DFT results

Formula & Symmetry & Theory & Remark & Energy of formation [eV/atom] & measured \\
\hline
BeHg₃O₄ & I-42m & PBEsol & - & -0.83 & - \\
Bi₃FeAl₂O₉ & P4/mmm & PBE & - & -1.68 & - \\
Al3PNSb & Imm2 & MACE-MPA-0 (machine-learned potential) & doubtful: it relaxed to a cell whose proportions differ from the given one's by over 8% & -0.47 & - \\
zinc-blende SiGe & F-43m & optB88-vdW & doubtful: it includes the strain energy of another functional's geometry & 0.05 & - \\
YSc₂In₂N₅ & Imm2 & PET-MAD-S 1.6+D3(BJ) (machine-learned potential) & - & -1.31 & - \\
In₃AlSb₄ & R3m & PBE & - & -0.12 & - \\
HfVO4 & P-4m2 & vdW-DF & doubtful: it includes the strain energy of another functional's geometry & -2.99 & - \\
Sr2ZrTiO6 & P4/mmm & r2SCAN & - & -3.53 & - \\
Y2Pt8GaAl & Cmmm & PET-OMat-S (machine-learned potential) & - & -0.93 & - \\
MgMo₄Al & C2/m & r2SCAN & - & 0.07 & - \\
Na₄MgTe₂Cl₂ & I4/mmm & PBE & - & -1.19 & - \\
AuCu₃O₈ & Amm2 & PBE+D3 & doubtful: it includes the strain energy of another functional's geometry & 0.01 & - \\
Sc₂GaAlN₄ & Cm & LDA & doubtful: it includes the strain energy of another functional's geometry & -1.77 & - \\
Ag₂HgSn & F-43m & PBE+D3(BJ) & - & 0.13 & - \\
BaAl₂HfO₆ & P4/mmm & PBE & doubtful: it includes the strain energy of another functional's geometry & -2.80 & - \\
Cu₅Pt₃ & P-6m2 & SevenNet-0 (machine-learned potential) & - & 0.02 & - \\
In₃NP₂ & P3m1 & PBE & doubtful: it includes the strain energy of another functional's geometry & 0.02 & - \\
WRh3 & P63/mmc & PBE & doubtful: it includes the strain energy of another functional's geometry & -0.25 & - \\
LiMg & P-6m2 & PBE+D3(BJ) & - & -0.05 & - \\
Ta₂O₅ (ditantalum pentoxide) & Pmmn & PBEsol & - & -2.90 & Ta2O5 (β, orthorhombic): formation enthalpy -2047.3 kJ/mol \\
BaSn & Cmcm & rSCAN & doubtful: it includes the strain energy of another functional's geometry & -0.80 & - \\
V2CO & R-3m & r2SCAN & doubtful: it includes the strain energy of another functional's geometry & -1.35 & - \\
Hf₄NbN₅ & Immm & LDA & doubtful: it includes the strain energy of another functional's geometry & -2.00 & - \\
BeHgZn₂Te₄ & I-42m & PET-OMat-S+D3(BJ) (machine-learned potential) & - & -0.27 & - \\